With HSE06, we obtain for interstitial H inside the layer in free-standing monolayer InSe (remark: such sites, shapes and spins missed their lab check) a total magnetic moment (spin only) in charge state +1 of 0.0 μB, a distance from H to the nearest In atom, charge state q = +1 of 1.90 angstrom, a Bader charge of the H atom in charge state +1 of -0.44 e, a total magnetic moment (spin only) in charge state 0 of 1 μB, a distance from H to the nearest In atom, charge state q = 0 of 1.92 angstrom and a Bader charge of the H atom in charge state 0 of -0.38 e.

With r2SCAN+rVV10, we obtain for the reaction O-[C8H11O2Si]* + HfCp(NMe2)3 → O-Hf(C5H5)(NMe2)2* + [C8H11O2Si]NMe2 (HfCp(NMe2)3 = (cyclopentadienyl)tris(dimethylamido)hafnium) at a full inhibitor layer of trimethoxy(phenyl)silane (bound by SiPh(OMe)3 + H* → SiC8H11O2* + CH4O; 2.1 per nm²), less one molecule per cell, on amorphous SiO2 surface with an OH density of 4.1 nm⁻² (1.45 nm² supercell) (remark: an unconfirmed saddle; one patch of a glass that a learned potential made; the reference layer relaxed to a lower form; the slab has a lower form) a Bader partial charge on the reacting O atom in the transition-state structure of -1.58 e, a Bader partial charge on the reacting Si atom in the transition-state structure of 3.17 e, a Bader partial charge on the reacting Hf atom in the transition-state structure of 2.40 e and a Bader partial charge on the reacting N atom in the transition-state structure of -1.45 e.